First-principles data

Calculations on the transition state for gas-phase ligand exchange between Ga(C2H5)3 and SiH2Cl2 to give Ga(C2H5)2Cl and SiH2ClCH2CH3 (singlet-state reaction) with ωB97X-D3(BJ) yield a Ga-C distance (breaking bond) of 2.27 Å, a Ga-C Mayer bond order (breaking bond) of 0.35, a Si-Cl distance (breaking bond) of 2.31 Å, a Si-Cl Mayer bond order (breaking bond) of 0.68, a Ga-Cl distance (forming bond) of 2.33 Å and a Ga-Cl Mayer bond order (forming bond) of 0.55.